First-principles data

r2SCAN+rVV10 predicts that As2Se2Cl [P-1] has a distance to the next valence band of 0.24 eV.